Computed values

PBEsol predicts that hexagonal AgAu4In (space group P-6m2) has an atomic volume of 17.8 Å³ per atom.

PBEsol gives monoclinic ordered Al0.25Ga0.75P0.75As0.25 (space group Cm) an atomic volume of 20.8 Å³ per atom.